We ran r²SCAN on GaInO6Sc2 (space group R3) (remark: doubtful) and found that its m_h* (harmonic average over directions) is 2.193 m₀.

We ran PBE on indium phosphide and found that its m_h* (harmonic average over directions) is 0.094 m₀ and its frequency of the highest optical mode at Γ in the computed cell is 305.7 cm^-1. Experimentally, it has a hole mass of 0.4 m_e (298 K).

When SnGe2SeTe2 (space group P3m1) is calculated with GLLB-SC, the m_h* (harmonic average over directions) is 0.334 m₀.

When Mg2SiGeO6 (space group Cm) is calculated with mBJ (remark: doubtful), the m_h* (harmonic average over directions) is 5.001 m₀.